| Crystal | Space group | Method | Result | measured |
|---|---|---|---|---|
| wurtzite gallium monoarsenide | P63mc | TASK | mean electron effective mass 0.08 m_e | GaAs (cubic, F-43m): electron mass = 0.067 m_e (300 K) |
| SmCoSn | P4/nmm | PBEsol+SOC | calculated band gap 0.0 eV | - |